Computed values

Crystal; Symmetry; Theory; Absorption cross section per unit volume of a small sphere in water from 400 to 700 nm [μm²/μm³]; Absorption cross section per unit volume of a small sphere in water from 700 to 1350 nm [μm²/μm³]
Mg2CoSi2; C2/m; r2SCAN; 13; 6.6